Computed values

Crystal	Space group	Case	Theory	Result	measured
Ga7Al24WN32	P1, #1	-	r2SCAN meta-GGA	ρ 4.27 g/cc; signed distance to the hull of all other phases (positive above) 71 meV atom⁻¹; cohesive energy (E_coh) 5.49 eV/atom	-
CaCuSb	P63/mmc, #194	-	r2SCAN meta-GGA	ρ 5.35 g/cc; signed distance to the hull of all other phases (positive above) -63 meV atom⁻¹; cohesive energy (E_coh) 3.63 eV/atom; Fermi-level density of states 0.02 per eV per atom	-
Gd3Pd4Si4	Immm	-	r²SCAN+rVV10	ρ 8.17 g/cc; signed distance to the hull of all other phases (positive above) 17 meV atom⁻¹; cohesive energy (E_coh) 5.51 eV/atom; Fermi-level density of states 0.53 per eV per atom	-
Zr5Si4	P21/c, #14	no spin	r2SCAN meta-GGA	ρ 5.66 g/cc; cohesive energy (E_coh) 6.19 eV/atom; Fermi-level density of states 0.49 per eV per atom	Zr5Si4 (P41212): density = 5.682 g/cm³ (X-ray)